When Au incorporated on the Co sublattice in B2 GaCo (1 in 16) is calculated with r²SCAN, the substitution energy E_sub is 0.51 eV.
When P substituting for S (next to 2 Ca and 4 Sn) in CaSn3S4 (Cmmm) (1 in 16) is calculated with r²SCAN, the unit-cell parameter b is 11.54 Å, the c lattice constant is 4.077 Å and the avg. dopant–NN distance (6 neighbors) is 2.842 Å.
When Mg2AsP7 (P1) is calculated with PET-OMat-S (machine-learned potential), the cell volume per atom is 20.4 A^3/atom.
When a (100) slab of PtY5Se4 (I4/mmm) (6.0 Å film) is calculated with r²SCAN, the calculated band gap is 0.00 eV.
When a neutral vacancy on the Cl sublattice (6-fold site) in CoAc4Cl5 (C2/m) (30-atom cell, from the pure elements) is calculated with GGA-PBEsol, the formation enthalpy is 3.97 eV.
When CoSnF6 (R-3) is calculated with r²SCAN, the net spin moment is 0.38 μB per atom.
We ran r²SCAN on a (11-20) slab of KICl2 (P6_3/mmc) (10.0 Å film) and found that its mean nearest-neighbour distance is 2.700 Å, its slab thickness between the outermost nuclei is 7.598 Å and its shortest nearest-neighbor distance is 2.568 Å.
When a neutral vacancy on the Ca sublattice in CuMgCa (P4/nmm) (48-atom cell) is calculated with optB88-vdW, the near-Fermi-level density of states (DOS, window half-width ≈ 0.4 eV) is 0.574 states/eV per atom.
When a neutral native Se interstitial in Zn8S3Se4Te (Pm) (32-atom cell, from the pure elements) is calculated with GGA-PBEsol, the formation enthalpy is 2.30 eV.
When a (010) slab of Sn2SrBa2Sb4 (C2/m) (8.0 Å film) is calculated with r²SCAN, the workfunction is 3.39 eV.
We ran HSE06 on neutral antisite Ga on the Co sublattice in Ga3Co2Ba (Cmcm) (24-atom cell, from the pure elements) (remark: doubtful: it includes the strain energy of another functional's geometry) and found that its formation enthalpy is -0.67 eV.
When a (110) slab of Ru3NbGe2 (P4/mmm) (10.6 Å film) is calculated with r²SCAN, the mean nearest-neighbour distance is 2.584 Å, the slab thickness between the outermost nuclei is 9.015 Å and the shortest nearest-neighbor distance is 2.494 Å.